DFT results

Q: What does r2SCAN give for a copper dopant on a nickel site (Cu_Ni) in AsFeNi (No. 189) (1 in 9) (remark: not the ground state; doubtful: it relaxed to a cell whose proportions differ from the given one's by over 8%)?
A: The density of states N(E) averaged over approximately EF ± 0.4 eV is 0.537 states/eV per atom, the spin polarization near the Fermi level is -19.35 %, the total spin moment per cell is 25.05 Bohr magnetons and the maximum local spin moment is 2.961 Bohr magnetons.

Task: estimate the HISS result for a neutral S vacancy (site 2 of 4) in InGa3S4 (R3m) (32-atom cell).
Answer: theoretical width of the largest electronic gap close to EF 1.481 eV and theoretical E_gap (HOMO-LUMO) 1.481 eV

Task: estimate the PBEsol+DMFT result for full-Heusler Fe₂MnSi.
Answer: highest long-lived on-site d-electron moment in the paramagnetic (PM) phase 2.661 Bohr magnetons and max. instantaneous d moment 3.007 Bohr magnetons

Q: What does HSE06 give for a (112̄0)-oriented surface of dihafnium sulfide (Hf₂S) (No. 194) (10.0 Å film) (remark: doubtful: it includes the strain energy of another functional's geometry)?
A: The specific surface energy is 1.98 J m-2.

Q: What does HSE06 give for Ac₂Cu₂O₂SSe (No. 74)?
A: The formation energy per atom is -2.20 eV per atom.

Q: What does mBEEF give for niobium nitride (NbN) (No. 189)?
A: The density of states N(E) averaged over approximately EF ± 0.4 eV is 0.146 states/eV per atom.

Q: What does HISS give for AgF₆FrSn (No. 149)?
A: The volume per atom is 22.8 A^3/atom.

Q: What does r2SCAN give for AgAl₃Ca₃Mg₂Tl₆ (No. 22)?
A: The density of states N(E) averaged over approximately EF ± 0.4 eV is 0.269 states/eV per atom.

Q: What does LAK give for a lead dopant on a bismuth site (Pb_Bi) in a sheet of BiGeSbTe₄ (1 in 4) (remark: doubtful: the k-mesh, or the interpolation on it, may be too coarse)?
A: The workfunction is 5.08 eV.

Q: What does r2SCAN give for an O₄RuTa(110) slab (No. 109) (7.2 Å film)?
A: The ⟨dNN⟩ is 1.917 Å, the z_max − z_min of the slab's atomic positions is 6.787 Å and the shortest interatomic contact is 1.846 Å.

Q: What does MACE-MPA-0 (machine-learned potential) give for NbAu2Zn3 (P4/mmm)?
A: The bulk modulus K is 128 GPa.

Task: estimate the HISS result for Cu₂In₂Sb (No. 12).
Answer: density of states N(E) averaged over approximately EF ± 0.4 eV 0.304 states/eV per atom

Q: What does LDA give for the neutral aluminum vacancy (V_Al) (next to 4 As) in ordered Ga₀.₂₅Al₀.₇₅P₀.₂₅As₀.₇₅ (No. 156) (32-atom cell)?
A: The total spin moment per cell is 1.085 Bohr magnetons and the maximum local spin moment is 0.403 Bohr magnetons.

Task: estimate the DD-RSH-CAM result for a gold dopant on an aluminum site (Au_Al) in wurtzite aluminum nitride (No. 186) (1 in 36).
Answer: theoretical width of the largest electronic gap close to EF 2.482 eV, theoretical E_gap (HOMO-LUMO) 0.000 eV, total spin moment per cell 2 Bohr magnetons and maximum local spin moment 0.491 Bohr magnetons
As measured, undoped AlN (wurtzite, P63mc) has a band gap of 6.2 eV (298 K).

Q: What does v2-sregTM give for an Ag₂MgSe₄Te(110) slab (No. 74) (11.1 Å film)?
A: The density of states N(E) averaged over approximately EF ± 0.2 eV is 0.420 states/eV per atom.

Task: estimate the r²SCAN+SOC result for Sc3Ga (P63/mmc).
Answer: volume per atom 21.0 A^3/atom

Task: estimate the r2SCAN result for neutral interstitial niobium (Nbᵢ) in ordered Nb₂In₀.₅Ga₀.₅C (No. 187) (32-atom cell, from the pure elements).
Answer: formation energy E_f 1.74 eV

Task: estimate the HSEsol result for a nanosheet of S₆SnTiZr.
Answer: theoretical width of the largest electronic gap close to EF 1.335 eV and theoretical E_gap (HOMO-LUMO) 1.335 eV

Task: estimate the SevenNet-0 (machine-learned potential) result for CuGe₄La₂NiRu₂ (No. 21).
Answer: transverse elastic wave velocity in the polycrystal 1.801 km/s and Debye characteristic temperature from elastic data 228.4 K

Q: What does optPBE-vdW give for the neutral sulfur vacancy (V_S) in ordered CuIn₀.₅Al₀.₅S₀.₅Se₁.₅ (No. 1) (40-atom cell, from the pure elements) (remark: doubtful: it includes the strain energy of another functional's geometry)?
A: The formation energy E_f is 2.52 eV.

Task: estimate the PET-OMat-S (machine-learned potential) result for Co₅RhSc₄Sn₄ (No. 6).
Answer: transverse elastic wave velocity in the polycrystal 2.885 km/s and Debye characteristic temperature from elastic data 372.5 K

Q: What does r2SCAN give for a neutral Se vacancy (site 5 of 8) in Pb4Cd3SnSe8 (Pm) (32-atom cell)?
A: The theoretical width of the largest electronic gap close to EF is 0.531 eV and the theoretical E_gap (HOMO-LUMO) is 0.531 eV.

Q: What does PET-OMat-S (machine-learned potential) give for ordered Ti₃Mo₁.₅W₀.₅Rh (No. 107)?
A: The bulk modulus K is 176 GPa.

Q: What does HISS+SOC give for a neutral gallium-on-indium antisite (Ga_In) in ordered In₀.₅Ga₀.₅P₀.₅Sb₀.₅ (No. 24) (32-atom cell)?
A: The theoretical width of the largest electronic gap close to EF is 1.132 eV and the theoretical E_gap (HOMO-LUMO) is 1.132 eV.

Task: estimate the r2SCAN result for a neutral gold-on-rhodium antisite (Au_Rh) in AuMg₄Pd₂Rh (No. 166) (32-atom cell).
Answer: density of states N(E) averaged over approximately EF ± 0.4 eV 0.346 states/eV per atom

Q: What does HSEsol give for a nanosheet of scandium oxybromide (ScOBr) (No. 59) (1 layer)?
A: The theoretical direct gap Eg,dir is 4.916 eV and the directional harmonic mean hole mass ⟨1/mh*⟩⁻¹ is 1.028 m_e.

Q: What does PBEsol give for ordered NiGe₀.₅Si₀.₅ (No. 11)?
A: The formation energy per atom is -0.48 eV per atom.

Q: What does r2SCAN give for neutral oxygen at an interstitial site (Oᵢ) in La₄PdRh (No. 124) (24-atom cell) (remark: doubtful: the average over energy may be far from the value at the Fermi level itself, and can even change the other way)?
A: The density of states N(E) averaged over approximately EF ± 0.4 eV is 1.025 states/eV per atom.

Task: estimate the LDA result for a neutral Sn vacancy (site 5 of 8) in Sn8Ge2S9Se (P1) (40-atom cell, from the pure elements) (remark: doubtful: it includes the strain energy of another functional's geometry).
Answer: formation energy E_f 0.99 eV

Q: What does HSE06 give for a zirconium dopant on a strontium site (Zr_Sr) in ordered Sr₀.₁₂₅Ca₀.₈₇₅ (No. 225) (1 in 4)?
A: The density of states N(E) averaged over approximately EF ± 0.4 eV is 0.984 states/eV per atom.

Task: estimate the SevenNet-l3i5 (machine-learned potential) result for Nb substituting for Mo in CeMo6S8 (R-3) (1 in 12).
Answer: energy of substitution -0.75 eV

Q: What does r2SCAN give for neutral neon at an interstitial site (Neᵢ) in As₂K₂Si (No. 72) (30-atom cell, from the pure elements)?
A: The formation energy E_f is 0.46 eV.